First-principles data

## monoclinic YZr$_{5}$N$_{4}$ (C2/m, monoclinic), Cl at an interstitial site ($\mathrm{Cl_{i}}$)
r²SCAN results
Cl–host binding energy for a single guest atom: 0.87 eV
relaxation volume of one Cl interstitial: 10.4 Å³
total magnetic moment of the cell with one extra Cl atom relative to the pristine cell: 0.00 μB

## monoclinic Co$_{7}$Ga$_{3}$ (C2/m, monoclinic), Cl at an interstitial site ($\mathrm{Cl_{i}}$)
r²SCAN results
Cl–host binding energy for a single guest atom: -4.32 eV
relaxation volume of one Cl interstitial: 22.0 Å³
total magnetic moment of the cell with one extra Cl atom relative to the pristine cell: -0.56 μB